First-principles data

formula & system & method & remark & IR intensity per cell with the field normal to the surface [km/mol] \\
\hline
Mo(110) (clean) & band of the up-and-down vibration of H bonded to three Mo (mixed with the in-plane vibration of H bonded to three Mo; one mode per cell) at the reacting site after the step H2O → OH* + H* (H2O dissociates at a bond to H), computational cell 1.1 nm² in area & r2SCAN+rVV10 & not checked against measurements; the product may have lower forms & 1.3 \\